DD-PBE0 on HSE06 geometries predicts that Cu replacing Ti in rutile (TiO<sub>2</sub>) (charge 0, spin 3/2, about C1 symmetry, nucleus: Ti with 6 O at 1.88 to 2.10 Å, 3.49 Å from the atom with the most spin) (remark: not checked against measurements; a lower, rearranged state exists) has a ⁴⁷Ti quadrupolar coupling constant of -16.8 MHz. PBEsol on r²SCAN geometries predicts that V on Si's site at the extrinsic stacking fault on (111) in SiC [F-43m] (charge +1) (remark: not checked against measurements) has a dopant segregation energy at the site closest to the fault plane, taken from the side of the polar fault with the lower dopant energy, negative values meaning segregation is favored of 0.204 eV and a dopant segregation energy at the most favorable site near the fault, taken from the side of the polar fault with the lower dopant energy, negative values meaning segregation is favored of 0.078 eV. DD-r²SCAN predicts that a C vacancy in C [Fd-3m] (N↑ − N↓ equivalent to 3 μB at q = -1 and 2 μB at q = -2) (remark: such values missed their lab check) has an emission FWHM at 0 K for electron capture in charge state -1 of 0.21 eV and a spectral width of the emission at T = 0 K (h⁺ capture, initial q = -2) of 0.22 eV. ωB97M-V/C-PCM//B3LYP-D4 gives the aqueous cleavage of the Si-O bond of Si(OPO(OH)2)(OSiH3)2-OSiH3 (a cluster model of SiO2) by water (microsolvated by 3 additional waters, in pure water, associative channel) (remark: this method missed its lab check) an activation free energy at 25 °C (largest rise from the reactants or any earlier minimum) of 64.5 kJ mol⁻¹ and a log10 of the Eyring rate constant per bond (s⁻¹) in pure water at 25 °C of 1.5. ωB97M-V on a saddle from the learned potential OrbMol-v2 gives the gas-phase ligand exchange Rh(CH2CHCH2)3 + AlH3 → RhH(CH2CHCH2)2 + AlH2(CH2CHCH2) (remark: not checked against measurements; DFT didn't confirm this saddle) a saddle-point electronic energy relative to the reactant asymptote on the singlet PES (step 2 of 2) of -48.0 kJ mol⁻¹. optB88-vdW//rev-vdW-DF2 predicts that MoOBr<sub>3</sub> [P2<sub>1</sub>/c] (remark: open d shells are described poorly without a U; only collinear orders in a small cell were searched) has a total magnetic moment per formula unit of 0.00 Bohr magnetons and a maximum local magnetic moment of 0.72 Bohr magnetons. PBE0-D3(BJ)//ωB97X-D3(BJ) predicts that gaseous Nb(NtBu)H (name: (tert-butylimido)hydridoniobium) (remark: not checked against measurements; a ground state's spin is unsure) has an adiabatic electron affinity (EA_a) of 0.78 eV and a VDE (anion) of 1.16 eV. ωB97M-V/SMD//B3LYP-D4 with no outer waters and a literature proton hydration energy gives the aqueous protolytic equilibrium [Rh(OH)(H<sub>2</sub>O)<sub>5</sub>]²⁺ ⇄ [Rh(OH)<sub>2</sub>(H<sub>2</sub>O)<sub>4</sub>]⁺ + H⁺ (remark: this method missed its lab check; the method's mean absolute error on like measurements is 4.1 log units) an acid dissociation constant (pKa) at 25 °C of -0.7 and a standard reaction free energy ΔG° at 25 °C of -4.0 kJ mol⁻¹. r²SCAN predicts that B bound to the Si vacancy in Ni<sub>3</sub>Si [Pm-3m] (remark: not checked against measurements) has a common logarithm of the vacancy content per matrix atom that puts half of the B in B–vacancy complexes at 100 °C of -33.2, a common logarithm of the vacancy content per matrix atom that puts half of the B in B–vacancy complexes at 400 °C of -19.6 and a common logarithm of the vacancy content per matrix atom that puts half of the B in B–vacancy complexes at 800 °C of -13.4. r²SCAN+rVV10 predicts that a shorted metal-ferroelectric-metal structure of Pca2_1 Hf<sub>0.5</sub>Zr<sub>0.5</sub>O<sub>2</sub>(001) with Ti-terminated TiC(111) as top and bottom electrodes (8 cation planes thick, ordered alloy, rock-salt TiC strained to fit the film, abrupt single-domain model, polarization counted from cubic fluorite, planes counted from the interface that the polarization points away from) (remark: not checked against measurements; the film became distorted at an interface) has a DOS at the Fermi level in cation layer 7 of 0.082 per eV per cation and a DOS at the Fermi level in cation layer 8 of 0.33 per eV per cation. r²SCAN on HSE06 geometries gives Fe replacing Si in alpha-quartz SiO<sub>2</sub> (charge -2, spin 2, about C2 symmetry, nucleus: Si with 4 O at 1.55 to 1.65 Å, 3.14 Å from the atom with the most spin, mean of 2 alike) (remark: the isotropic part lacks core polarization) a ²⁹Si isotropic hyperfine coupling constant of -4.04 MHz and a silicon-29 dipolar hyperfine coupling constant (A∥ − A<sub>iso</sub>)/2 of -0.45 MHz. r²SCAN + T-matrix and Boltzmann transport predicts that a C interstitial in Si (charge state +1, 1 unpaired electron, free-carrier scattering neglected, defect concentration 1 × 10²⁰ cm⁻³) (remark: this method missed its lab check on dopants that give free carriers; leaves out scattering by the defect's spin or reorientation) has a κ<sub>L</sub> reduction at 300 K of 52 % and an increase in thermal resistivity at 300 K of 6.7 m K/kW. r²SCAN gives near-interfacial H_i defect in an a-HfO<sub>2</sub>/a-In<sub>3</sub>GaZn<sub>2</sub>O<sub>8</sub> stack (depth of 0.6 Å in amorphous HfO<sub>2</sub> from interface 1, 1 O neighbor(s) in charge state +1, 2 Hf and 1 Zn neighbor(s) in charge state -1) (remark: one site in one model; a metastable level in HSE06; the same calculation in HSE06 missed its lab check) a (0/-1) charge transition level above the a-In<sub>3</sub>GaZn<sub>2</sub>O<sub>8</sub> VBM of 0.59 eV. HSE gives a Cr interstitial in B<sub>4</sub>C [Cm] (chemical potentials referenced to the elemental phases) (remark: a lower state may be missing; a hybrid suits this metal reservoir poorly; not checked against measurements) a midgap formation energy of 4.98 eV, an equilibrium charge state for a mid-gap Fermi level of 1 e, a defect formation energy at the valence band maximum (q = +3) of 1.88 eV, a defect formation energy at the valence band maximum (q = +2) of 1.90 eV, a defect formation energy at the valence band maximum (q = +1) of 3.08 eV and a defect formation energy at the valence band maximum (q = 0) of 5.03 eV. rev-vdW-DF2//r²SCAN+rVV10 predicts that the reaction C3H9Si* + H2O → C3H10OSi + H* at a full inhibitor layer of chlorotrimethylsilane (bound by SiMe3Cl → SiC3H9* + Cl*; 2.0 per nm²) on clean W(110) surface (simulation cell cross-section 1.48 nm²) (remark: r2SCAN+rVV10 missed its lab check on layers' densities and losses) has an energy change of reaction from isolated reactants to adsorbed products of -1.31 eV, a net reaction energy with reactants and products at infinite separation of -0.26 eV and a desorption energy of the gaseous by-product of 1.05 eV. r²SCAN predicts that Al on In's site next to C on O's site in bixbyite In2O3 [Ia-3] (charge +2, C1 symmetry, atom: the defect's Al, with 3 O, 1 C and 2 In as neighbours) (remark: the structure may be metastable in r2SCAN) has an Einstein frequency along the stiffest axis (all other atoms fixed) of 562 cm⁻¹, an Einstein wavenumber along the intermediate principal axis (all other atoms fixed) of 535 cm⁻¹ and an Einstein-oscillator wavenumber ν̃_E for one atom vibrating along its axis of smallest force constant in an otherwise rigid lattice of 434 cm⁻¹. ωB97M-V//ωB97X-D3(BJ) predicts that gaseous MnF (name: manganese monofluoride) has a Mn 4s contribution to the orbital from which the electron is removed in vertical ionisation of 76 %, a F 2p contribution to the orbital from which the electron is removed in vertical ionisation of 6 %, a proportion of the orbital vacated on vertical ionisation lying outside the occupied shells of the free atoms of 14 % and an RMS radius of the orbital vacated by vertical ionization of 1.7 Å. rev-vdW-DF2 gives Rh(111) slab with a NH<sub>2</sub> adsorbate layer (cell cross-section 1.01 nm^2) (remark: the surface itself rearranges; at best metastable in rev-vdW-DF2; a forced packing, past saturation; lies above a mixture of thinner and denser layers in rev-vdW-DF2) a φ (coverage 13.9 nm⁻²) of 2.99 eV and a q<sub>Bader</sub> per adsorbate (average, 13.9 nm⁻²) of -0.30 e. r²SCAN+SOC predicts that Ta<sub>3</sub>S<sub>2</sub> [Aem2] (r2SCAN cell and atomic positions, with b > a > c) (remark: its Fermi surface is small, so slight doping could change this greatly) has an areal ballistic conductance for transport normal to the (001) plane of 0.0234 ×10¹⁵ S/m², an areal ballistic conductance for transport normal to the (100) plane of 0.0271 ×10¹⁵ S/m², an areal ballistic conductance for transport normal to the (010) plane of 0.0119 ×10¹⁵ S/m², an areal ballistic conductance for transport normal to the (110) plane of 0.0257 ×10¹⁵ S/m², an areal ballistic conductance for transport normal to the (101) plane of 0.0261 ×10¹⁵ S/m² and an areal ballistic conductance for transport normal to the (011) plane of 0.0228 ×10¹⁵ S/m². GGA-PBEsol gives substitutional O at the N site in an amorphous HfO<sub>2</sub> stack between TiN(001) electrodes (depth in electrode 4.2 Å (from interface 1), coordination 6 Ti, sheet density 8.6×10¹³ cm⁻²) (remark: one site in one model; not checked against measurements) an E^f at E<sub>F</sub> of the metal electrode, vs. O<sub>2</sub> and N<sub>2</sub> molecules of -1.61 eV. r²SCAN gives a Zn atom (neighbours O at 1.84, 1.89 and 1.91 Å; nearest metal Zn at 2.97 Å; 4.65 Å from the defect) at an O vacancy (charge +1; the missing O was bonded to 1 Ga and 3 Zn; nearest metals Zn at 1.8 Å, Ga at 1.8 Å, Zn at 2.4 Å, Zn at 2.7 Å and Zn at 3.3 Å) in amorphous In-Ga-Zn oxide (In:Ga:Zn = 1:3:6) (remark: not checked against measurements; a learned potential made the glass; the isotropic part lacks core polarization; this form is never the stable one in HSE06) a Fermi contact term a<sub>iso</sub> for ⁶⁷Zn of 14.9 MHz, a zinc-67 principal hyperfine parameter A of smallest magnitude of 13.6 MHz, a ⁶⁷Zn hyperfine tensor eigenvalue of second-largest magnitude of 14.8 MHz and a largest-magnitude principal value of the ⁶⁷Zn hyperfine tensor of 16.4 MHz. LAK on r²SCAN geometries gives an O atom (neighbours In at 2.13 Å (which has 5 O), In at 2.16 Å (5 O), Ga at 2.20 Å (5 O), In at 2.33 Å (5 O); 2.44 Å from the defect) at an O vacancy (charge +2; the missing O was bonded to 4 In; nearest metals In at 2.1 Å, In at 2.5 Å, In at 2.6 Å, In at 2.7 Å and Zn at 3.6 Å) in amorphous mixed oxide of indium, gallium and zinc in the atomic proportions 2:1:1 (remark: such values missed their lab check; a learned potential made the glass) a C_Q(¹⁷O) of 3.53 MHz and an electric field gradient asymmetry parameter of 0.66. ωB97X-D3(BJ) predicts that gaseous RhF(NH2)⁻ (triplet, anion of: amidofluororhodium) has a net Hirshfeld charge on the Rh atom of -0.10 e, a net Hirshfeld charge on the F atom of -0.49 e, a q<sub>Hirshfeld</sub>(NH2 ligand) of -0.41 e, a Hirshfeld spin on Rh of 1.77, a Hirshfeld spin on F of 0.09 and a Hirshfeld spin density on the amido ligand of 0.13. rev-vdW-DF2//r²SCAN+rVV10 predicts that the reaction 1/2 F2(g) → F(surface) on initially unpassivated RuAl(110) with fluorine adsorbed to an areal density of 23.9 atoms/nm² (1.00 nm^2 surface supercell) (remark: r2SCAN+rVV10 missed its lab check; a rebuilt layer, which a real surface needn't reach; r2SCAN+rVV10's magnetism here may be an artefact) has an integral reaction energy at this coverage, averaged from zero coverage of -3.99 eV and a coverage-averaged reaction energy, 16.0 nm⁻² → this coverage of -3.92 eV.